{"compound": "Ba3Al2Si3", "space_group": "Cmcm", "method": "r2SCAN", "reflectance at 450 nm [%]": 50, "reflectance at 550 nm [%]": 47, "reflectance at 633 nm [%]": 46, "reflectance at 650 nm [%]": 46}